{"compound": "Pb2TeS", "space_group": "P4/mmm", "method": "MACE-MPA-0 (machine-learned potential)", "remark": "doubtful: the cell and its end members may not have kept one structure", "mixing enthalpy with respect to Fm-3m PbS and Fm-3m PbTe [meV atom⁻¹]": 79.63}
{"compound": "Pb4Te3S", "space_group": "Pm-3m", "method": "B3PW91", "remark": "doubtful: it includes the strain energy of another functional's geometry", "mixing enthalpy with respect to Fm-3m PbS and Fm-3m PbTe [meV atom⁻¹]": 62.49}
{"compound": "Pb4TeS3", "space_group": "Pm-3m", "method": "hybrid DFT (HSE06)", "remark": "doubtful: it includes the strain energy of another functional's geometry", "mixing enthalpy with respect to Fm-3m PbS and Fm-3m PbTe [meV atom⁻¹]": 79.00}